DFT results

We ran r2SCAN+SOC on TiTa5W6 (#71) and found that its density of states within about 0.4 eV of the Fermi level is 0.885 states/eV per atom.

We ran DFT (r2SCAN) on Ba6PdN (#12) and found that its density of states within about 0.4 eV of the Fermi level is 0.955 states/eV per atom.

We ran DFT (r2SCAN) on Y_{Pu} in rock salt plutonium monotelluride (sublattice concentration 1/16) and found that its density of states within about 0.4 eV of the Fermi level is 1.325 states/eV per atom, its spin polarisation near the Fermi level is 81.91 %, its net spin moment of the cell is 88.01 μB and its largest spin moment on one atom is 5.406 μB.

We ran r2SCAN+SOC on V_{Al}⁰ (site 1 of 3) in Sr2Zn3InAl4 (#115) (30-atom supercell) and found that its density of states within about 0.4 eV of the Fermi level is 0.357 states/eV per atom.

When palladium sesquioxide (#65) is calculated with optB88-vdW, the density of states within about 0.4 eV of the Fermi level is 0.360 states/eV per atom.

When Ta3Ga2N (#213) is calculated with hybrid DFT (HSE06), the density of states within about 0.4 eV of the Fermi level is 0.316 states/eV per atom.

When Pt2Cu5Ge (#55) is calculated with HISS, the density of states within about 0.4 eV of the Fermi level is 0.221 states/eV per atom.

When Pt_{Y}⁰ in YPtAuIn (#216) (32-atom supercell) is calculated with DFT-PBEsol, the density of states within about 0.4 eV of the Fermi level is 0.442 states/eV per atom.

When Ni2AuInSb (#156) is calculated with hybrid DFT (HSE06), the density of states within about 0.4 eV of the Fermi level is 0.320 states/eV per atom.

When Sr3Cu2Fe2As4 (#164) is calculated with hybrid DFT (HSE06), the density of states within about 0.4 eV of the Fermi level is 0.128 states/eV per atom, the spin polarisation near the Fermi level is -46.84 % and the largest spin moment on one atom is 3.590 μB.

When V_{In}⁰ in In2PAs (#156) (36-atom supercell) is calculated with hybrid DFT (HSE06), the density of states within about 0.4 eV of the Fermi level is 0.311 states/eV per atom.

When YIrSn (#62) is calculated with optB88-vdW, the density of states within about 0.4 eV of the Fermi level is 0.559 states/eV per atom.

When Ta2NbGa2 (#127) is calculated with hybrid DFT (HSE06), the density of states within about 0.4 eV of the Fermi level is 0.277 states/eV per atom.

When Pt9Pd2Au (P4/mmm) is calculated with AM05, the density of states within about 0.4 eV of the Fermi level is 1.510 states/eV per atom.

When SnAg2InBi (P3m1) is calculated with DFT (r2SCAN), the density of states within about 0.4 eV of the Fermi level is 0.364 states/eV per atom.

When V_{La}⁰ (site 3 of 3) in Ca3La5Se8 (#166) (32-atom supercell) is calculated with mTASK, the density of states within about 0.4 eV of the Fermi level is 0.327 states/eV per atom.